Calculations on the (110) surface of Sr20Ge11 (Amm2) with r2SCAN meta-GGA (remark: on (110), C next to Sr, H to Ge and Sr) yield a dissociative adsorption barrier of gas-phase CH4 (r2SCAN) of 0.72 eV, a r²SCAN barrier height ΔE‡ for dissociating adsorbed CH4 of 0.87 eV and a CH4 dissociation TS energy (r2SCAN) of 0.72 eV.
With r2SCAN meta-GGA, we obtain for the (011) surface of MnP-type IrSi (Pnma) (remark: on (011), C next to Si, H to Ir and Si) a dissociative adsorption barrier of gas-phase CH4 (r2SCAN) of 1.02 eV, a r²SCAN barrier height ΔE‡ for dissociating adsorbed CH4 of 1.08 eV and a CH4 dissociation TS energy (r2SCAN) of 1.02 eV.
With r2SCAN meta-GGA, we obtain for an ordered Zr0.25Ti0.75Si(112) slab (Pmmn, no. 59) (remark: on (112), C next to Zr, H to Si and Zr) a dissociative adsorption barrier of gas-phase CH4 (r2SCAN) of 0.94 eV, a r²SCAN barrier height ΔE‡ for dissociating adsorbed CH4 of 1.19 eV, a CH4 dissociation TS energy (r2SCAN) of 0.94 eV and a r2SCAN final-state (FS) energy of CH4 split into neighbouring adsorbates of 0.39 eV.
Calculations on the (001) surface of La3Tl2 (P4/mbm) with r2SCAN meta-GGA (remark: on the La side of (001), next to La) yield a dissociative adsorption barrier of gas-phase CH4 (r2SCAN) of 0.70 eV, a r²SCAN barrier height ΔE‡ for dissociating adsorbed CH4 of 0.81 eV, a CH4 dissociation TS energy (r2SCAN) of 0.70 eV and a r2SCAN final-state (FS) energy of CH4 split into neighbouring adsorbates of -1.08 eV.
With r2SCAN meta-GGA, we obtain for the (010) surface of Y2ScNi (Pnma) (remark: on (010), next to Y) a dissociative adsorption barrier of gas-phase CH4 (r2SCAN) of 0.43 eV, a r²SCAN barrier height ΔE‡ for dissociating adsorbed CH4 of 0.59 eV and a CH4 dissociation TS energy (r2SCAN) of 0.43 eV.
Calculations on a MgMn5O6(001) slab (P21, no. 4) with r2SCAN meta-GGA (remark: on (001), next to Mn) yield a dissociative adsorption barrier of gas-phase CH4 (r2SCAN) of 1.55 eV, a r²SCAN barrier height ΔE‡ for dissociating adsorbed CH4 of 1.73 eV, a CH4 dissociation TS energy (r2SCAN) of 1.55 eV and a r2SCAN final-state (FS) energy of CH4 split into neighbouring adsorbates of 1.20 eV.
With r2SCAN meta-GGA, we obtain for the (100) surface of orthorhombic MgSiN2 (Pna21) (remark: on (100), C next to Mg, H to Mg and N) a dissociative adsorption barrier of gas-phase CH4 (r2SCAN) of 0.29 eV, a r²SCAN barrier height ΔE‡ for dissociating adsorbed CH4 of 0.51 eV and a CH4 dissociation TS energy (r2SCAN) of 0.29 eV.
With r2SCAN meta-GGA, we obtain for a Sr5N3(010) slab (Cmcm, no. 63) (remark: on (010), C next to Sr, H to N and Sr) a dissociative adsorption barrier of gas-phase CH4 (r2SCAN) of 0.42 eV, a r²SCAN barrier height ΔE‡ for dissociating adsorbed CH4 of 0.52 eV and a CH4 dissociation TS energy (r2SCAN) of 0.42 eV.
With r2SCAN meta-GGA, we obtain for a TiSi39C40(010) slab (Pm, no. 6) (remark: on the SiC side of (010), C nearest to Si, H to C) a dissociative adsorption barrier of gas-phase CH4 (r2SCAN) of 0.37 eV, a r²SCAN barrier height ΔE‡ for dissociating adsorbed CH4 of 0.47 eV and a CH4 dissociation TS energy (r2SCAN) of 0.37 eV.
Calculations on a Sr10GaGe5(112) slab (I422, no. 97) with r2SCAN meta-GGA (remark: on (112), C next to Sr, H to Ge and Sr) yield a dissociative adsorption barrier of gas-phase CH4 (r2SCAN) of 0.83 eV, a r²SCAN barrier height ΔE‡ for dissociating adsorbed CH4 of 0.98 eV, a CH4 dissociation TS energy (r2SCAN) of 0.83 eV and a r2SCAN final-state (FS) energy of CH4 split into neighbouring adsorbates of 0.04 eV.
With r2SCAN meta-GGA, we obtain for the (101) surface of Hf2Nb3Ge4 (Pnma) (remark: on (101), next to Hf and Nb) a dissociative adsorption barrier of gas-phase CH4 (r2SCAN) of 0.23 eV, a r²SCAN barrier height ΔE‡ for dissociating adsorbed CH4 of 0.52 eV, a CH4 dissociation TS energy (r2SCAN) of 0.23 eV and a r2SCAN final-state (FS) energy of CH4 split into neighbouring adsorbates of -0.60 eV.
Calculations on a Sr2IrGa3(0001) slab (P-6m2, no. 187) with r2SCAN meta-GGA (remark: on the Sr side of (0001), C next to Sr, H to Ir and Sr) yield a dissociative adsorption barrier of gas-phase CH4 (r2SCAN) of 0.87 eV, a CH4 dissociation TS energy (r2SCAN) of 0.87 eV and a r2SCAN final-state (FS) energy of CH4 split into neighbouring adsorbates of -0.37 eV.